Formula, Space group, Case, Theory, Result
reactant complex of the gas-phase protolysis Rh(acac)(cod) + (CH3)2NNH2 → Rh(CH3N(CH3)NH)(cod) + Hacac, -, "singlet; Hacac: acetylacetone (enol), acac: acetylacetonate, cod: 1,5-cyclooctadiene", ωB97X-D3(BJ), H-O bond distance (bond that forms during the reaction) 2.15 Å; MBO(H–O) for the bond formed during the reaction 0.02
transition state of the gas-phase protolysis Sc(acac)3 + HI → Sc(acac)2I + Hacac, -, "singlet path, step 1 of 2; Hacac: acetylacetone (enol), acac: acetylacetonate", ωB97X-D3(BJ), H-O bond distance (bond that forms during the reaction) 1.30 Å; MBO(H–O) for the bond formed during the reaction 0.29
transition state of the gas-phase reaction Mo(MeCp)(CO)(NO) + Si(OH)(OSiH3)3 → MoH(OSi(OSiH3)3)(MeCp)(CO)(NO), -, singlet path; second reactant: a molecular model of a lone silanol; surface modeled: silica, ωB97X-D3(BJ), distance between the H and O atoms of the bond being broken 1.37 Å; order of the breaking hydrogen-oxygen bond from Mayer analysis 0.27; length of the developing molybdenum–hydrogen bond 1.75 Å; forming-bond Mo-H Mayer BO 0.46; length of the developing molybdenum–oxygen bond 2.15 Å; forming-bond Mo-O Mayer BO 0.42
reactant complex of the gas-phase protolysis Ni(acac)2 + HCOOH → Ni(HCOO)(acac) + Hacac, -, "triplet; Hacac: acetylacetone (enol), acac: acetylacetonate", ωB97X-V, H-O bond distance (bond that forms during the reaction) 1.52 Å; MBO(H–O) for the bond formed during the reaction 0.17
transition state of the gas-phase protolysis Pt(acac)2 + HN(CH3)2 → Pt(N(CH3)2)(acac) + Hacac, -, "singlet path; Hacac: acetylacetone (enol), acac: acetylacetonate", ωB97X-D3(BJ), length of the developing hydrogen–oxygen bond 1.03 Å; forming-bond H-O Mayer BO 0.77
reactant complex of the gas-phase protolysis Ru(acac)2(CO)2 + CH3CH(CH3)OH → Ru(CH3CH(CH3)O)(acac)(CO)2 + Hacac, -, "singlet; Hacac: acetylacetone (enol), acac: acetylacetonate", ωB97X-D3(BJ), H-O bond distance (bond that forms during the reaction) 2.01 Å; MBO(H–O) for the bond formed during the reaction 0.03
post-reaction complex of the gas-phase protolysis HfH(CH3O)3 + H2 → HfH2(CH3O)2 + CH3OH, -, spin-zero state, ωB97X-D3(BJ), H-O bond distance (bond that forms during the reaction) 0.97 Å; MBO(H–O) for the bond formed during the reaction 0.94
molybdenum, Im-3m, "H-O interstitial pair, 108-atom host supercell", DFT (r2SCAN), d(H–O) in the lowest-energy structure found 2.38 Å
the reactant complex of the gas-phase silylation MoO2(acac)2 + SiHCl3 → MoO2(SiCl3)(acac) + Hacac, -, "singlet; Hacac: acetylacetone (enol), acac: acetylacetonate", ωB97X-D3(BJ), H-O bond distance (bond that forms during the reaction) 2.61 Å; MBO(H–O) for the bond formed during the reaction 0.00